Calculated properties

| formula | case | functional | remark | quadrupole coupling C_Q of ¹⁷O [MHz] |
|---|---|---|---|---|
| amorphous indium gallium oxide with an atomic In:Ga ratio of 2:1 | O atom (bonded to 2 In and 2 Ga at 1.97 to 2.38 Å), quenched sample no. 8, free of defects | r2SCAN with semicore states | such values missed their lab check; a learned potential made the glass | 3.14 |